Computed values

V6GaSb in Pm-3 was studied in PBEsol, where its formation energy from the elements equals -0.21 eV per atom.